DFT results

Compound & Symmetry & Method & Result & measured \\
\hline
Cr₅Sn & No. 164 & PBEsol & density 8.14 g/cm³; energy above competing phases 196 meV/atom; states at Fermi level 0.43 per eV per atom & - \\
LaNbSe₄ & No. 13 & r2SCAN+rVV10 & density 6.38 g/cm³; energy above competing phases 129 meV/atom; cohesive energy 5.03 eV/atom; states at Fermi level 0.37 per eV per atom & - \\
CaMn2Fe14O24 & Cm & r2SCAN+U & density 4.70 g/cm³; energy above competing phases 56 meV/atom & - \\
Re₂OsC & No. 186 & r2SCAN & density 19.59 g/cm³; energy above competing phases 56 meV/atom; cohesive energy 7.73 eV/atom; states at Fermi level 0.38 per eV per atom & - \\
NiBSb2 & Cmmm & r2SCAN+rVV10 & density 7.16 g/cm³; cohesive energy 4.26 eV/atom; states at Fermi level 0.40 per eV per atom & - \\
Ni₆Ir & No. 63 & r2SCAN & density 11.58 g/cm³; energy above competing phases 31 meV/atom; cohesive energy 4.98 eV/atom; states at Fermi level 1.21 per eV per atom & - \\
AgAuIn₃AsTe₄ & No. 5 & r2SCAN+rVV10 & density 6.35 g/cm³; cohesive energy 3.10 eV/atom & - \\
Nb₈V₃N₁₂ & No. 166 & r2SCAN & density 7.40 g/cm³; energy above competing phases 60 meV/atom; cohesive energy 6.60 eV/atom; states at Fermi level 0.24 per eV per atom & - \\
MgNiZrO₄ & No. 91 & r2SCAN+U & density 4.84 g/cm³; energy above competing phases 79 meV/atom & - \\
ScZr₃Fe₂Ru₂Sn₄ & No. 6 & r2SCAN & density 7.93 g/cm³; cohesive energy 5.06 eV/atom; states at Fermi level 0.517 per eV per atom & - \\
CuBS₂ & No. 21 & r2SCAN & density 4.08 g/cm³; energy above competing phases 41 meV/atom; cohesive energy 4.40 eV/atom & - \\
half-Heusler LuPtSb & - & r2SCAN+rVV10 & density 12.08 g/cm³; energy above competing phases -206 meV/atom; cohesive energy 5.80 eV/atom & - \\
MgGa₂SiO₆ & No. 2 & r2SCAN & density 4.67 g/cm³; cohesive energy 5.48 eV/atom & - \\
ordered Sc₀.₂₅Ga₀.₇₅N & No. 31 & r2SCAN & density 5.61 g/cm³; energy above competing phases 62 meV/atom; cohesive energy 4.94 eV/atom & - \\
RhRu₂O₆ & No. 58 & r2SCAN & density 7.09 g/cm³; energy above competing phases 6 meV/atom; cohesive energy 5.03 eV/atom; states at Fermi level 0.35 per eV per atom & - \\
Cu₂ZnGe₂ & No. 164 & r2SCAN & density 6.71 g/cm³; energy above competing phases 34 meV/atom; cohesive energy 3.42 eV/atom; states at Fermi level 0.18 per eV per atom & - \\
Ta₄N & No. 14 & r2SCAN & density 15.78 g/cm³; energy above competing phases 10 meV/atom; cohesive energy 7.94 eV/atom; states at Fermi level 0.40 per eV per atom & - \\
Zr₂SbO₆ & No. 9 & r2SCAN & density 6.09 g/cm³; energy above competing phases 36 meV/atom; cohesive energy 6.40 eV/atom & - \\
La₉Co₂Bi₉ & No. 139 & r2SCAN & density 7.97 g/cm³; energy above competing phases 131 meV/atom; cohesive energy 4.32 eV/atom; states at Fermi level 0.30 per eV per atom & - \\
HgO & No. 216 & r2SCAN+rVV10 & density 10.28 g/cm³; cohesive energy 2.05 eV/atom; states at Fermi level 0.07 per eV per atom & HgO (Pnma): density = 11.14 g/cm³ (293 K, red form), cohesive energy = 2.0797 eV per atom (298 K) \\
LaMnSnO₅ & No. 157 & r2SCAN+U & density 6.25 g/cm³ & - \\
YNiRuIrPdZn & Pm & r2SCAN & density 10.43 g/cm³; energy above competing phases 214 meV/atom; cohesive energy 4.96 eV/atom; states at Fermi level 0.63 per eV per atom & - \\
CuPI5 & Pnnm & r2SCAN+rVV10 & density 4.63 g/cm³; energy above competing phases 12 meV/atom; cohesive energy 2.24 eV/atom & - \\
L12 NiPt₃ & No. 221 & r2SCAN & density 18.73 g/cm³; energy above competing phases 13 meV/atom; cohesive energy 5.51 eV/atom; states at Fermi level 1.30 per eV per atom & - \\
Co₄Ni₃Rh₉Al₈ & No. 51 & r2SCAN & density 8.59 g/cm³; energy above competing phases 31 meV/atom; cohesive energy 5.37 eV/atom; states at Fermi level 0.46 per eV per atom & - \\
Cu4VO4 & Cmcm & r2SCAN+U & density 5.83 g/cm³; energy above competing phases 54 meV/atom & - \\
Zr₄C₃ & No. 166 & r2SCAN & density 6.34 g/cm³; cohesive energy 7.40 eV/atom; states at Fermi level 0.423 per eV per atom & - \\
GeRuSiO₆ & No. 4 & r2SCAN & density 5.00 g/cm³; energy above competing phases 67 meV/atom; states at Fermi level 0.09 per eV per atom & - \\
Cu₄PdAl₅O₁₀ & No. 12 & r2SCAN & density 5.44 g/cm³; energy above competing phases 19 meV/atom; cohesive energy 5.56 eV/atom; states at Fermi level 0.12 per eV per atom & - \\
OsNbO4 & P21/c & r2SCAN & density 8.62 g/cm³; energy above competing phases 53 meV/atom; cohesive energy 6.34 eV/atom; states at Fermi level 0.22 per eV per atom & - \\
Bi₄As₂Te₃ & No. 164 & r2SCAN+D4 & density 7.90 g/cm³; energy above competing phases 61 meV/atom; states at Fermi level 0.06 per eV per atom & - \\
Au₅SbS₄ & No. 14 & r2SCAN+rVV10 & density 8.94 g/cm³; energy above competing phases 38 meV/atom; cohesive energy 3.50 eV/atom & - \\